Simulation summary

a free-standing (-111) film of 6 cation layers cut from monoclinic (P21/c) Hf0.5Zr0.5O2, Hf and Zr in alternate planes, bare, doped with 1 La for Hf and 1 interstitial H per 44 Å² cell, dopants in the middle layers | PBEsol on r2SCAN+rVV10 geometries (remark: not checked against measurements) | dopant formation energy with H2O and hexagonal La2O3 as sources and monoclinic HfO2 as sink: 0.731 eV per La | size of the change in the vacuum-level discontinuity caused by doping: 0.60 eV
a free-standing (101) film of 6 cation layers cut from tetragonal (P42/nmc) ZrO2, indexed on a 3.6 × 3.6 × 5.2 Å cell, bare, doped with 1 La for Zr and 1 interstitial H per 45 Å² cell, dopants in the middle layers | LDA on r2SCAN+rVV10 geometries (remark: not checked against measurements) | dopant formation energy with H2O and hexagonal La2O3 as sources and monoclinic ZrO2 as sink: 0.152 eV per La | size of the change in the vacuum-level discontinuity caused by doping: 0.30 eV
free-standing (100) slab of polar orthorhombic (Pca21) HfO2 with 6 cation layers, polar axis c, 1×2 cell, bare, doped with 2 La for Hf and 1 O vacancy per 51 Å² cell, dopants in the middle layers | one-shot HSE06 on r2SCAN+rVV10 orbitals and geometries (remark: not checked against measurements; the doped film is only metastable) | E_sol (from h-La2O3, releasing m-HfO2): 0.861 eV per La